First-principles data

With DFT-PBEsol, we obtain for Fe2 Pd5 Pt2 [C2/m, #12] a longitudinal wave speed c_L in a polycrystal of 4.820 km/s, a transverse sound velocity v_t of the polycrystalline aggregate of 2.352 km/s and a Θ_D (elastic) of 325.4 K.

With PBEsol+U, we obtain for F6 Mn1 Sr1 [R-3m, #166] a Θ_D (elastic) of 359.4 K.

With PBEsol+D3(BJ), we obtain for a fluorine dopant on an oxygen site (F_O) (6-fold site) in Bi1 Li3 O4 [P2/c, #13] (12.5% F-doped) (remark: doubtful: the moment doesn't fit the electron count, so bands are partly filled on this k-mesh) a total spin moment per cell of 0.820 μB and a largest local magnetic moment (spin contribution) of 0.168 μB.

With DFT (LDA), we obtain for the Mo4 V1(100) surface [C2/m, #12] (slab thickness = 6.3 Å) an electron work function of 4.4 eV.

Calculations on Ba6Sn3AlIn2 [Cm] with DFT-r2SCAN yield a theoretical density of 4.317 g/cm3, a mean nearest-neighbour (NN) spacing of 3.135 Å, a length of lattice vector a of 8.246 Å, a cell parameter along the b axis of 14.27 Å, a lattice constant c of 9.796 Å and a cell angle beta (conventional cell) of 106.5 deg.

Calculations on C2 In2 Ta1 Ti3 [P3m1, #156] with DFT-PBEsol yield a density of electronic states g(E) within roughly 0.2 eV on either side of the Fermi level of 0.374 states/eV per atom, a modulus of rigidity (Hill average) of 106.2 GPa, a Hill Young's modulus E_H of 258.4 GPa, an elastic modulus C11 of 305.8 GPa, an elastic modulus C12 of 74.57 GPa and an elastic modulus C13 of 85.62 GPa.

With TM, we obtain for an iron dopant on a sulfur site (Fe_S) in gallium(II) sulfide (GaS) [R-3m, #166] (sublattice concentration 1/26) (remark: doubtful: the run may have ended in a false, metastable or unconverged electronic or spin state) a largest local magnetic moment (spin contribution) of 2.420 μB.

Calculations on Al1 As5 B1 Ga3 [Imm2, #44] with DFT-PBEsol yield a calculated E_g (direct) of 0.490 eV.